First-principles data

With HSE06+D3, we obtain for CFC-13 (Cmc21, orthorhombic) (external pressure of 2 GPa) a longest distance from F to its first shell of neighbours of 1.333 Å and a change in volume of -15.90 %.